Formula  Space group  Theory  Magnetic moment [μB/atom]
WS2  P-6m2, #187  r2SCAN+rVV10  0.00